Calculated properties

one-shot HSE06 on r2SCAN+rVV10 orbitals and geometries gives an unsupported 6-cation-layer HfO<sub>2</sub> (101) slab cleaved from the tetragonal P42/nmc phase (hkl for a 3.6 × 3.6 × 5.2 Å cell, bare, 1 × (Hf → Ba) and 1 V_O per 45 Å² cell, dopants mid-slab) (remark: not checked against measurements; includes the doped film's leaving its phase) a solution energy (taking up rock-salt BaO and giving off monoclinic HfO2) of -0.408 eV per Ba. LDA on r2SCAN+rVV10 geometries predicts that an isolated MgO(100) slab of 7 cation planes built from the B1 (Fm-3m) phase (3×3 cell, bare, 1 Ba_Mg per 79 Å² cell, dopants in the outermost cation layer) (remark: not checked against measurements) has a solution energy (taking up rock-salt BaO and giving off rock-salt MgO) of -0.232 eV per Ba and a change on doping in the vacuum-level step (face near the dopants minus far face) of -1.31 eV.